YbPtF6 (R-3) | DFT-r2SCAN | largest site-resolved magnetic moment: 0.77 μB | magnetisation μ_0M: 0.00 T